First-principles data

When matlockite-type SrFI is calculated with DFT (PBE), the maximum phonon frequency at Γ (simulation cell) is 292.9 cm⁻¹.
We ran DFT (PBEsol) on Cu$_{6}$Br$_{2}$FI$_{3}$ (P31m) and found that its maximum phonon frequency at Γ (simulation cell) is 301.1 cm⁻¹.
When ScInTa$_{2}$O$_{8}$ (Cm) is calculated with MACE-MPA-0 (machine-learned potential), the maximum phonon frequency at Γ (simulation cell) is 937.9 cm⁻¹.
We ran DFT (PBEsol) on Al$_{4}$P$_{3}$As (Cm) and found that its maximum phonon frequency at Γ (simulation cell) is 430.4 cm⁻¹.
When CdAsP (I2$_{1}$2$_{1}$2$_{1}$) is calculated with DFT (r2SCAN), the maximum phonon frequency at Γ (simulation cell) is 364.2 cm⁻¹ and the formation energy referenced to the I4122 phases of CdAs$_{2}$ and CdP$_{2}$ is 22.39 meV per atom.
We ran DFT (PBE) on Na$_{4}$Li$_{2}$CdCl$_{8}$ (I4/mmm) and found that its maximum phonon frequency at Γ (simulation cell) is 252.1 cm⁻¹.
When Tl$_{2}$AlInSe$_{4}$ (I$\bar{4}$2m) is calculated with DFT (r2SCAN), the maximum phonon frequency at Γ (simulation cell) is 356.4 cm⁻¹.
When LiAgGa$_{2}$Te$_{4}$ (I$\bar{4}$) is calculated with DFT (r2SCAN), the maximum phonon frequency at Γ (simulation cell) is 316.4 cm⁻¹ and the formation energy referenced to the I$\bar{4}$2d phases of AgGaTe$_{2}$ and LiGaTe$_{2}$ is -0.334 meV per atom.